DFT results

bare θ-TaN(0001), ending in Ta, surface Ta atom (bonded to H and 3 N, and to C of the adsorbate; level with the adsorbate-free surface's top heavy atom) beside reacted HCOOH (split into CH2O (on Ta) and O (on Ta)), coverage = 1.12/nm2 / RPBE ΔSCF on r²SCAN+rVV10 geometries (remark: its lab check passed, but had no case like this; the surface is metastable, as it has a lower form; other products may be lower) / core-level Ta 4f7/2 binding-energy shift (relative to the substrate's own line): -0.63 eV
β-Si3N4(0001) surface with 6.0 NH2 and 6.0 NH groups per nm², Ta atom (in C8H21N3Ta; bonded to 3 N, and to N of the surface) of the adsorbed product of the step N-Ta(NtBu)(NEt2)2* + NH3 → N-Ta(NtBu)(NH2)(NEt2)* + HNEt2 (earlier: Ta(NtBu)(NEt2)3 binds at N-H and loses NEt2 as HNEt2), coverage = 0.67/nm2 / r²SCAN ΔSCF on r²SCAN+rVV10 geometries (remark: not checked against measurements; the product may have lower forms; less sure for a transition metal in a compound) / core-level Ta 4f7/2 binding-energy shift (relative to Ta bonded to 4 N in gaseous Ta(NtBu)(NEt2)3): -0.41 eV / initial-state part of the Ta 4f7/2 shift (relative to Ta bonded to 4 N in gaseous Ta(NtBu)(NEt2)3): 0.20 eV / final-state (screening) part of the Ta 4f7/2 shift (relative to Ta bonded to 4 N in gaseous Ta(NtBu)(NEt2)3): -0.61 eV